polar orthorhombic (Pca21) ZrO2 with In on 6.25% of the cation sites and compensating vacancies on 1.56% of the O sites, (111) film at +2% biaxial strain, one quasi-random Zr30In2O63 cell by LDA (remark: not checked against measurements) -> a-axis lattice constant 5.261 Å, b lattice parameter 5.064 Å, c-axis lattice constant 5.072 Å
Zr–Pd pair (neutral atoms, isolated), head-on approach along the lowest potential curve found, at the stated c.m. energy by scalar-relativistic r2SCAN (remark: not checked against measurements) -> turning-point distance for a collision energy of 1000 eV 0.680 Å, turning-point distance for a collision energy of 3000 eV 0.481 Å
the gas-phase dissociative ionization e⁻ + Ir(EtCp)(C2H4)2 → Ir(C2H4)2⁺ + EtCp + 2 e⁻ by r2SCAN-D4//ωB97X-D3(BJ) (remark: not checked against measurements; a ground state's spin is unsure) -> 0 K thermochemical limit for the reaction 11.06 eV
amorphous phase of In-Ga-Zn-O with 1:2:1 cation stoichiometry, O atom (bonded to 3 Ga; 2.60 Å from the defect) at interstitial H (charge -1; as H on metal; nearest metals Ga at 1.7 Å, Zn at 1.7 Å, Ga at 2.5 Å, Zn at 2.7 Å and Ga at 3.0 Å) by HSE06 on r2SCAN geometries (remark: such values missed their lab check; a learned potential made the glass; usually not the lowest form at this charge; includes a lasting rearrangement of the glass) -> electric quadrupole coupling constant C_Q of the O-17 nucleus 5.62 MHz
bare Co(0001) slab, Mo atom (bonded to 5 Cl, and to 4 Co of the surface) of intact adsorbed MoCl5, coverage 1.19 × 10¹⁴ cm⁻² by PBEsol ΔSCF on r2SCAN+rVV10 geometries (remark: its lab check passed, but had no case like this; its calibration, in a metal, may not carry over; at best metastable, as a reacted form is lower; about the mean of a spin-split line; may include a change of magnetic state; less sure for a transition metal in a compound) -> molybdenum 3d5/2 electron binding energy below the Fermi level after calibration against a single experimental peak 228.37 eV
Ti grown pseudomorphically on W(100), film thickness of 2 monolayers by r2SCAN+rVV10 (remark: the slab's magnetism may be an artefact) -> work function Φ 3.27 eV, minimum interatomic distance between the first monolayer and substrate W 2.75 Å, net Bader charge per atom of the first layer 0.78 e, top-layer spin magnetic moment per atom (Hirshfeld, absolute value) 0.00 μB, top-layer d-band center, εd − EF 1.20 eV
OH-functionalized amorphous SiO2 at 4.1 OH/nm², etch step (*O)3SiCl + HCl(g) → (*O)2SiCl2 + *OH (HCl breaking the Si-O back bond), initial d(Si-O) = 1.61, 1.62, 1.64 Å and d(Si-Cl) = 2.04 Å at the reacting Si, 1.64 Å bond broken, cell area 1.45 nm² by transition-state theory on HSE06-D3(BJ)//r2SCAN+rVV10 (remark: r2SCAN+rVV10 missed its lab check on barriers; one patch of a glass that a learned potential made; one site of one small amorphous model; the reference surface relaxed to a lower form; the surface is metastable, as it has a lower form) -> log10 of the reaction rate per free site in s⁻¹ from the gas phase at 1 Torr and 25 °C -13.9, log10 of the reaction rate per free site in s⁻¹ from the gas phase at 1 Torr and 250 °C -7.1, log10 of the reaction rate per free site in s⁻¹ from the gas phase at 1 Torr and 600 °C -3.3, log10 of the forward rate constant (s⁻¹) at 25 °C, starting from the adsorbed reactant -11.3, log10 of the forward rate constant (s⁻¹) at 250 °C, starting from the adsorbed reactant -1.4, log10 of the forward rate constant (s⁻¹) at 600 °C, starting from the adsorbed reactant 3.8
bare NiAl(110), C atom (in CO; bonded to O, and to Ni of the surface) of reacted Ni(CO)4 (split into C3NiO3 (on Al and Ni) and CO (on Ni)), coverage 1.08 per nm² by RPBE ΔSCF on r2SCAN+rVV10 geometries (remark: its lab check passed, but had no case like this; other products may be lower) -> carbon 1s electron binding energy below the Fermi level after calibration against a single experimental peak 286.01 eV
β-Si3N4(0001) bearing 6.0 NH2 groups and 6.0 NH groups per nm², reaction N-H* + AlMe3 → N-AlMe2* + CH4 (first ligand exchange), lateral cell area of 1.50 nm² by r2SCAN+rVV10 (remark: not checked against measurements) -> E_ads before reaction (negative = bound) -1.48 eV, reaction energy ΔE, separated reactants → separated products -1.34 eV, energy of reaction from isolated reactants to isolated products, at the best site identified -1.78 eV, reaction energy excluding product desorption (separated reactants to adsorbed products) -1.51 eV, desorption energy of the gas-phase product 0.16 eV
the gas-phase ion-pair formation e⁻ + InH2(tBu) → InH(tBu)⁺ + H⁻ + e⁻ by B2GP-PLYP-D3(BJ)//ωB97X-D3(BJ) (remark: not checked against measurements) -> 0 K thermochemical limit for the reaction 8.29 eV
TiSi2(001) (C54, bare) vs. SiO2 (amorphous, 4.1 OH/nm²), initial uptake of MoOCl4 with no inhibitor, under 10 Pa of precursor by transition-state theory on r2SCAN+rVV10 (no better than guessing on published processes) (remark: this method missed its lab check on sticking probabilities; first steps on ideal surfaces, not a film's selectivity; one patch of a glass that a learned potential made; the slab has a lower form; this approach missed its lab check on selectivity; uptake on TiSi2(001) may be too high) -> lg of the uptake rate on TiSi2(001) relative to that on SiO2, at 250 °C 1.2, lg of the uptake rate on TiSi2(001) relative to that on SiO2, at 400 °C 1.8, lg of the uptake rate on TiSi2(001) relative to that on SiO2, at 550 °C 2.3
an O vacancy near the interface of amorphous HfO2 on amorphous Al2O3, 3.0 Å into the amorphous HfO2 from interface 2, at a site bonded to 2 Hf by r2SCAN (remark: one site in one model; a lower structure may be missing; the same calculation in HSE06 missed its lab check) -> Et − Ev (+2/+1), a-HfO2 3.01 eV
the gas-phase ion-pair formation e⁻ + Sb(NH2)3 → Sb(NH2)2⁺ + NH2⁻ + e⁻ by PBE0-D3(BJ)//ωB97X-D3(BJ) (remark: not checked against measurements) -> 0 K thermochemical limit for the reaction 8.72 eV
bare RuAl(110) surface, Cl atom (in AlCl2; bonded to Al) of reacted AlCl3 (split into AlCl2 (on Ru) and Cl (on Al and Ru)), coverage 1.00 × 10¹⁴ cm⁻² by r2SCAN+rVV10 (remark: other products may be lower) -> chlorine–aluminum bond length 2.10 Å, height along the surface normal, measured from the adsorbate-free slab's topmost heavy atom 3.9 Å
isolated AlN(0001) slab of 10 cation planes built from the P6_3mc wurtzite phase, 2×2 in-plane supercell, A = 33 Å², 3 OH⁻ added to the positive termination and an equal number of H⁺ to the negative one by one-shot HSE06 on r2SCAN+rVV10 orbitals and geometries (remark: not checked against measurements) -> surface energy (mean of both faces, relative to the crystal and free H2O at 0 K) -0.01 J/m², ΔE vs. bulk WZ (P63mc) + free H2O at 0 K -1.5 meV per cation
Ru (ruthenium) (P63/mmc), Hf substituting for Ru at the basal ⟨a⟩ edge dislocation, b = 1/3⟨11-20⟩, ξ ∥ ⟨1-100⟩, gliding on (0001), periodic images of the defect 9.3 Å apart along the line by PBEsol -> dNN(Hf) in the bulk 2.69 Å, Löwdin partial charge of Hf in bulk material -0.04 e
a shorted capacitor of wurtzite Al0.67Sc0.33N (0001) between Pt(111) electrodes, 8 cation planes thick, ordered alloy with zigzag chains of the rarer cation, at -2% biaxial strain, fcc Pt strained to fit the film, abrupt single-domain model by r2SCAN+rVV10 (remark: not checked against measurements) -> minimum in-plane principal strain applied to the electrode to match the film (positive for tension) -0.7 %, highest eigenvalue of the in-plane strain tensor of the electrode matched to the film (tension positive) -0.3 %
fluorinated α-Al2O3(0001) with 15.3 F/nm², reaction Al(OH)2* + F* + H2O(g) → Al(OH)3* + HF(g) at a top Al atom (originally bonded to 3 O and 3 F), A = 1.37 nm² per surface cell by ωB97M-V//r2SCAN+rVV10 (remark: not checked against measurements) -> reaction energy of the ligand's uptake 0.29 eV
aminated monoclinic HfO2(001), with 3.8 bridging NH2 and 3.8 bridging OH per nm², surface O atom (bonded to 4 Hf; 2.9 Å below the surface's top heavy atom; one of 8 alike) by r2SCAN on r2SCAN+rVV10 geometries (remark: the surface is metastable, as it has a lower form) -> net Bader charge of the oxygen atom in the ground state -1.34 e, Bader charge on O in the core-hole state, including the charge of the hole -0.82 e, initial-state O 1s CLS range over like atoms (max − min) 0.11 eV
amorphous InGaZnO4, In atom (bonded to 6 O at 2.12 to 2.21 Å), defect-free, quenched sample 8 by r2SCAN (remark: such values missed their lab check, which had only other elements; a learned potential made the glass) -> ¹¹⁵In NMR quadrupolar coupling parameter C_Q 126 MHz, quadrupolar asymmetry parameter ηQ 0.82
junction of amorphous HfO2 and amorphous SiO2 between TiN(001) slabs with its oxygen content raised by 1.7 atoms per square nanometer, Ti atom (bonded to 6 N at 1.89 to 2.28 Å; bonded to the added N; in the electrode's outer plane against the amorphous HfO2) at N on O's site (2.0 Å into the amorphous HfO2 from the electrode's outer plane) in a stack by PBEsol ΔSCF on r2SCAN geometries (remark: atoms' shifts narrowly missed their lab check; one small model of the interface) -> Ti 2p3/2 CEBE (zero at EF, scale calibrated to one measured line) 456.04 eV, Ti 2p binding energy shift with respect to the average peak position within the electrode without the defect 0.46 eV, titanium 2p chemical shift excluding final-state screening, referred to the average photoemission line inside the electrode when the defect is not present 0.19 eV, Ti 2p BE shift due to core-hole screening, relative to the mean line inside the electrode with the defect absent 0.27 eV
indium zinc oxide (amorphous, 1 In per 3 Zn), Zn atom (neighbours O at 1.91, 1.97, 2.04 and 2.41 Å; H at 1.81 Å; nearest metal Zn at 2.83 Å; 1.81 Å from the defect) at an O vacancy holding two H (charge +1; as two H on metals; the missing O was bonded to 1 In and 3 Zn; nearest metals In at 1.9 Å, Zn at 2.1 Å, Zn at 2.2 Å, Zn at 2.4 Å and In at 3.3 Å) by HSE06 on r2SCAN geometries (remark: a learned potential made the glass; the structure isn't a minimum in HSE06; the isotropic part lacks core polarization; this form is never the stable one in HSE06) -> a_iso(⁶⁷Zn) -61.1 MHz, smallest-magnitude principal value of the ⁶⁷Zn hyperfine tensor -49.8 MHz, ⁶⁷Zn HFC tensor principal value of intermediate magnitude -60.1 MHz, largest-magnitude principal value of the ⁶⁷Zn hyperfine tensor -73.5 MHz
Si(110) slab with H atoms on the remaining surface sites, band of the Si-H stretch of SiH bonded to three Si (3 modes per cell) at the reacting site after the step PH3(g) → PH2* + H* (at two bonded surface atoms (bare Si and bare Si)), A_cell = 1.3 nm² by r2SCAN+rVV10 (remark: the product may have lower forms) -> mean internuclear distance r of the bonds taking part in the stretch 1.493 Å, bond-projected interatomic force constant in Cartesian coordinates 15.9 eV/Å²
the reaction SiCl3CH3* → SiCl2CH3* + Cl* on Si-terminated MnP-type RhSi(011) (axes b < a < c) by rev-vdW-DF2 (remark: this method missed its lab check) -> energy barrier for the surface reaction from the adsorbed initial state 1.07 eV, ETS relative to the gas-phase reactant 0.59 eV